{"compound": "IrF₆ on Ir(211) with 7.3 preadsorbed NH per nm²", "system": "1.09 nm² surface supercell", "method": "rev-vdW-DF2", "remark": "includes a transfer of charge that depends on the cell, and is probably overstated", "maximum Ir-F bond length within the adsorbate [Å]": 1.96}